- Zr3GaC2 [P63/mmc], Sn as a dilute alloying solute: DFT-r2SCAN dilute heat of solution of Sn -1.26 eV, solution energy of Sn at the solubility limit -0.21 eV, ΔV_rel(Sn) 3.9 Å^3
- Hf6C2N3 [P-31m], Sn as a dilute alloying solute: DFT-r2SCAN dilute heat of solution of Sn 4.65 eV, solution energy of Sn at the solubility limit 5.68 eV, ΔV_rel(Sn) 23.2 Å^3
- Fe2CoGa [F-43m], Sn as a dilute alloying solute: DFT-r2SCAN dilute heat of solution of Sn 0.77 eV, solution energy of Sn at the solubility limit 0.77 eV, ΔV_rel(Sn) 7.1 Å^3
- beta-Nb2C, Sn as a dilute alloying solute: DFT-r2SCAN dilute heat of solution of Sn 3.03 eV, solution energy of Sn at the solubility limit 3.29 eV, ΔV_rel(Sn) 2.7 Å^3